transition-state theory on optB88-vdW//r2SCAN+rVV10 predicts that tetrakis(dimethylamido)hafnium adsorbed on a full inhibitor layer of pivalic acid (bound by tBuCOOH + NH2* → C5H9O2* + NH3; 3.4 per nm²) on amorphous Si3N4 with 4.3×10¹⁴ cm⁻² NH2 and 4.3×10¹⁴ cm⁻² NH (A = 1.16 nm², P = 10 Pa) (remark: not checked against measurements; one patch of a glass that a learned potential made; the slab has a lower form; with estimated vibrations) has a log10 of the fractional coverage of physisorbed or chemisorbed intact molecules in equilibrium with the gas at 250 °C, not counting reactions of -7.6. transition-state theory on optB88-vdW//r2SCAN+rVV10 gives MoO2Cl2 adsorbed on a full inhibitor layer of butanethiol (bound by BuSH → C4H9S* + H*; 0.7 per nm²) on dehydrated amorphous SiO2 with 1.4 free OH groups per nm² and strained, exposed Si atoms (A = 1.45 nm², P = 10 Pa) (remark: not checked against measurements; one patch of a glass that a learned potential made; the slab has a lower form; with estimated vibrations) a log10 of the fractional coverage of physisorbed or chemisorbed intact molecules in equilibrium with the gas at 400 °C, not counting reactions of -7.8. transition-state theory on r2SCAN+rVV10 predicts that HfCl4 adsorbed on a full inhibitor layer of acetic acid (bound by AcOH + OH* → C2H3O2* + H2O; 5.4 per nm²), less one molecule per cell, on amorphous Al2O3 with 7.2×10¹⁴ OH/cm² (A = 1.11 nm², P = 10 Pa) (remark: not checked against measurements; one patch of a glass that a learned potential made; the reference layer relaxed to a lower form; the slab has a lower form; with estimated vibrations) has a log10 of the fractional coverage of physisorbed or chemisorbed intact molecules in equilibrium with the gas at 250 °C, not counting reactions of 0.0. transition-state theory on rev-vdW-DF2//r2SCAN+rVV10 gives HfCl4 adsorbed on a full inhibitor layer of 3-hexyne (bound by hexyne → C6H9* + ½ H2; 3.4 per nm²) on bare W(110) slab (A = 1.48 nm², P = 10 Pa) (remark: not checked against measurements; with estimated vibrations) a log10 of the fractional coverage of physisorbed or chemisorbed intact molecules in equilibrium with the gas at 250 °C, not counting reactions of -9.6.